{"compound": "tetragonal TiNb2N", "space_group": "P4/nmm, tetragonal", "method": "HSE12s", "remark": "without LO-TO splitting", "top optical phonon [cm⁻¹]": 655}
{"compound": "rhombohedral Sn7S2SeTe4", "space_group": "R3m, rhombohedral", "system": "in the Ge7S2SeTe4 lattice", "method": "DFT (LDA)", "density of states within about 0.4 eV of the Fermi level [states/eV per atom]": 0.184}
{"compound": "tetragonal NbTi2Mo5", "space_group": "I4/mmm, tetragonal", "method": "r2SCAN+SOC", "calculated band gap [eV]": 0.00}
{"compound": "monoclinic Ba2Sc2Ag2SeS5", "space_group": "Cm, monoclinic", "method": "MACE-MPA-0 (machine-learned potential)", "volume [Å³ per atom]": 24.0}